Simulation summary

Within harmonic transition-state theory on optB88-vdW//rev-vdW-DF2, the reaction Ir(C2H4)2(Cp)* → Ir(cyclo[CCHCHCHCH])(C2H4)2* + H* on Si-terminated IrSi(011) (axes b < a < c) (remark: the same calculation in rev-vdW-DF2 missed its lab check on barriers; an adsorbate's ring lies on the surface, and has nearly left its metal; the barrier may be far too high, as the path may not begin at the reactant's lowest pose) is found to have a log10 of the backward rate constant in site⁻¹ s⁻¹ at 300 °C and unit coverages of -4.0.
Within harmonic transition-state theory on rev-vdW-DF2, the step Al(N,N'-dimethylacetamidinate)I2* → AlI2* + N,N'-dimethylacetamidinate* on Al-terminated NiAl(100) (Me-amd: N,N'-dimethylacetamidinate) (remark: this method missed its lab check on barriers; an adsorbate has partly split; the surface itself rearranges; only an estimate, as no saddle converged; further bonds break past the saddle) is found to have a log10 of the backward rate constant in site⁻¹ s⁻¹ at 300 °C and unit coverages of 3.4.
Within harmonic transition-state theory on optB88-vdW//rev-vdW-DF2, the dissociative step O2* → 2 O* on the Ru(10-15) slab precovered to 1.2 dmbd nm⁻² (1.69 nm² cell, dmbd: 2,3-dimethylbutadiene) (remark: the same calculation in rev-vdW-DF2 missed its lab check on clean surfaces' barriers) is found to have a log10 of the backward rate constant in site⁻¹ s⁻¹ at 300 °C and unit coverages of -18.5.
Within harmonic transition-state theory on RPBE//rev-vdW-DF2, the surface reaction SiI3OCH3* → SiI2OCH3* + I* over ZrSi2(021), Si-terminated, axes c < a < b is found to have a log10 of the backward rate constant in site⁻¹ s⁻¹ at 300 °C and unit coverages of -2.1 and a log10 of the reactive uptake coefficient per gas-surface collision at T = 300 °C of -9.8.
the splitting of surface-bound Ru(CH2C(CH)CH2)(CO)3 into Ru(CO)3 and CH2C(CH)CH2 adsorbates on the aluminum/ruthenium-terminated (110) face of RuAl was studied in harmonic transition-state theory on optB88-vdW//rev-vdW-DF2 (remark: the same calculation in rev-vdW-DF2 missed its lab check on barriers; the barrier may be far too high, as the path may not begin at the reactant's lowest pose), where its log10 of the backward rate constant in site⁻¹ s⁻¹ at 300 °C and unit coverages equals 9.6.
the Ir(cod)(Cp)* → Ir(cyclo-CCH2CH2CHCHCH2CH2CH)(Cp)* + H* step on Ir(100) (cod: 1,5-cyclooctadiene) was studied in harmonic transition-state theory on RPBE//rev-vdW-DF2 (remark: an adsorbate's ring lies on the surface, and has nearly left its metal), where its log10 of the backward rate constant in site⁻¹ s⁻¹ at 300 °C and unit coverages equals -11.4.
Within harmonic transition-state theory on r2SCAN+rVV10//rev-vdW-DF2, the reaction CCN* → CN* + C* on Al/Co-terminated CoAl(110) (remark: the same calculation in rev-vdW-DF2 missed its lab check on barriers; the slab's lower magnetic state isn't used) is found to have a log10 of the backward rate constant in site⁻¹ s⁻¹ at 300 °C and unit coverages of -5.3.
the reaction SiH4* + I* → SiH3* + HI* on Si-terminated NbSi2(10-12) precovered with 5.2 I per nm² (1.53 nm² cell) was studied in harmonic transition-state theory on optB88-vdW//rev-vdW-DF2 (remark: the same calculation in rev-vdW-DF2 missed its lab check on clean surfaces' barriers; the layer rearranges into a higher form than its reference, and a lower one may exist; an adsorbed state may be short-lived; the barrier may be too high, as the path starts above the reactants' lowest state), where its log10 of the backward rate constant in site⁻¹ s⁻¹ at 300 °C and unit coverages equals -3.0.
Within harmonic transition-state theory on rev-vdW-DF2, the reaction SiH2I2* → SiH2I* + I* on Ni/Si-terminated NiSi(111) precovered with 6.9 Cl per nm² (1.16 nm² cell) (remark: this method missed its lab check on clean surfaces' barriers; the barrier may be too low, as DFT didn't follow the whole path) is found to have a log10 of the backward rate constant in site⁻¹ s⁻¹ at 300 °C and unit coverages of -0.8 and a log10 of the reactive sticking coefficient at 300 °C, neglecting site blocking by the layer of -11.9.
the reaction Al(Me-amd)I2* → Al(Me-amd)I* + I* on Al/Ir-terminated IrAl(110) (Me-amd: N,N'-dimethylacetamidinate) was studied in harmonic transition-state theory on RPBE//rev-vdW-DF2 (remark: the barrier may be too low, as DFT didn't follow the whole path), where its log10 of the backward rate constant in site⁻¹ s⁻¹ at 300 °C and unit coverages equals -1.4 and its log10 of the reactive uptake coefficient per gas-surface collision at T = 300 °C equals -5.2.
Within harmonic transition-state theory on r2SCAN+rVV10//rev-vdW-DF2, the reaction CH* → C* + H* on Ni-terminated δ-Ni2Si(100) (axes b < a < c) precovered with 13.4 Si per nm² (1.05 nm² cell) (remark: the same calculation in rev-vdW-DF2 missed its lab check on clean surfaces' barriers; the surface itself rearranges) is found to have a log10 of the backward rate constant in site⁻¹ s⁻¹ at 300 °C and unit coverages of -0.8.
the reaction Pt(CH3)2(cod)* → Pt(cyclo[CH2CH2CHCHCH2CHCHCH])(CH3)2* + H* on Pt(111) (cod: 1,5-cyclooctadiene) was studied in harmonic transition-state theory on RPBE//rev-vdW-DF2 (remark: an adsorbate's ring lies on the surface, and has nearly left its metal; it probably has a faster way to split), where its log10 of the backward rate constant in site⁻¹ s⁻¹ at 300 °C and unit coverages equals 6.8.
Within harmonic transition-state theory on RPBE//rev-vdW-DF2, the reaction TaF5* → TaF4* + F* on Al-terminated Al3Ta(110) precovered with 2.9 I per nm² (1.4 nm² cell) is found to have a log10 of the backward rate constant in site⁻¹ s⁻¹ at 300 °C and unit coverages of 9.3 and a log10 of the reactive sticking coefficient at 300 °C, neglecting site blocking by the layer of -0.7.
the reaction SiCH3* + H* → CH4* + Si* on Si-terminated tetragonal MoSi2(112) precovered with 14.5 O per nm² (lateral cell area: 1.24 nm²) was studied in harmonic transition-state theory on RPBE//rev-vdW-DF2 (remark: the surface itself rearranges; the layer rearranges into a higher form than its reference, and a lower one may exist; the layer has a lower arrangement that the search missed; may include a further rebuilding of the surface), where its log10 of the backward rate constant in site⁻¹ s⁻¹ at 300 °C and unit coverages equals -6.2.
the reaction CH3C* → CH3* + C* on Si-terminated HfSi(210) (axes b < c < a) was studied in harmonic transition-state theory on RPBE//rev-vdW-DF2 (remark: the surface itself rearranges), where its log10 of the backward rate constant in site⁻¹ s⁻¹ at 300 °C and unit coverages equals 6.4.
Within harmonic transition-state theory on r2SCAN+rVV10//rev-vdW-DF2, the reaction Rh(hfac)(CO)2* + H* → Rh(CO)2* + Hhfac* on Rh(111) (Hhfac: hexafluoroacetylacetone (enol), hfac: hexafluoroacetylacetonate) (remark: the same calculation in rev-vdW-DF2 missed its lab check on barriers; a ligand is bound by another atom than usual; the saddle is only one stage's, and another may be higher; DFT didn't follow the whole path; the slab's lower magnetic state isn't used) is found to have a log10 of the backward rate constant in site⁻¹ s⁻¹ at 300 °C and unit coverages of 3.6.
the elementary step cyclo[CH2CH2CHCHCH2CHCHCH]* → cyclo[CH2CHCHCH2CHCHCHCH]* + H* on the Al/Cu-terminated θ-CuAl2(101) surface was studied in harmonic transition-state theory on r2SCAN+rVV10//rev-vdW-DF2 (remark: the same calculation in rev-vdW-DF2 missed its lab check on barriers; the surface itself rearranges), where its log10 of the backward rate constant in site⁻¹ s⁻¹ at 300 °C and unit coverages equals 6.3.
Within harmonic transition-state theory on r2SCAN+rVV10//rev-vdW-DF2, SiH3F* → SiH2F* + H* on Co/Si-terminated CoSi2(110) (remark: the same calculation in rev-vdW-DF2 missed its lab check on barriers; it probably has a faster way to split; a reactant or product has no intact minimum) is found to have a log10 of the backward rate constant in site⁻¹ s⁻¹ at 300 °C and unit coverages of -1.0.
the reaction TaCp2N* → TaCpN* + (Cp)* on N-terminated ε-TaN(10-11) was studied in harmonic transition-state theory on r2SCAN+rVV10//rev-vdW-DF2 (remark: the same calculation in rev-vdW-DF2 missed its lab check on barriers), where its log10 of the backward rate constant in site⁻¹ s⁻¹ at 300 °C and unit coverages equals 3.5.
Within harmonic transition-state theory on rev-vdW-DF2, the reaction CO* → C* + O* on Si-terminated tetragonal WSi2(112) precovered with 14.5 Si per nm² (lateral cell area: 1.24 nm²) (remark: this method missed its lab check on clean surfaces' barriers; the surface itself rearranges; the layer rearranges into a lower form than its reference; an adsorbed state may be short-lived; the search may have missed a lower arrangement of the layer) is found to have a log10 of the backward rate constant in site⁻¹ s⁻¹ at 300 °C and unit coverages of -9.3.
the breakup of surface-bound SiHCl3 into an adsorbed SiCl3 fragment and one hydrogen adatom on the scandium/silicon-terminated (010) face of ScSi (c the shortest axis, b the longest) was studied in harmonic transition-state theory on optB88-vdW//rev-vdW-DF2 (remark: the same calculation in rev-vdW-DF2 missed its lab check on barriers; the path may rise further; it probably has a faster way to split; only an estimate, as no saddle converged; a reactant or product has no intact minimum; further bonds break past the saddle), where its log10 of the backward rate constant in site⁻¹ s⁻¹ at 300 °C and unit coverages equals 13.1.
Within harmonic transition-state theory on r2SCAN+rVV10//rev-vdW-DF2, TiCl(ads) → Ti(ads) + Cl(ads) on mixed Si/Ti-terminated Ti5Si3(0001) (remark: the same calculation in rev-vdW-DF2 missed its lab check on barriers; run without spin, with rev-vdW-DF2's change with spin added; the program warned about an electronic state) is found to have a log10 of the backward rate constant in site⁻¹ s⁻¹ at 300 °C and unit coverages of 5.3.
Within harmonic transition-state theory on r2SCAN+rVV10//rev-vdW-DF2, SiH2I2* → SiH2I* + I* on Si-terminated C54-TiSi2(111) with preadsorbed N(CH3)2 at 3.7 nm⁻² (lateral cell area: 1.36 nm²) (remark: the same calculation in rev-vdW-DF2 missed its lab check on clean surfaces' barriers; the layer rearranges into a higher form than its reference, and a lower one may exist) is found to have a log10 of the backward rate constant in site⁻¹ s⁻¹ at 300 °C and unit coverages of 2.2.
Within harmonic transition-state theory on RPBE//rev-vdW-DF2, the splitting of surface-bound Si2H6 into 2 surface-bound SiH3 fragments on molybdenum(110) with a pre-existing bromine coverage of 3.6 atoms per nm² (lateral cell area: 1.12 nm²) (remark: an adsorbed state may be short-lived; the barrier may be far too high, as the path may not begin at the reactant's lowest pose; only an estimate, as no saddle converged) is found to have a log10 of the backward rate constant in site⁻¹ s⁻¹ at 300 °C and unit coverages of 4.6.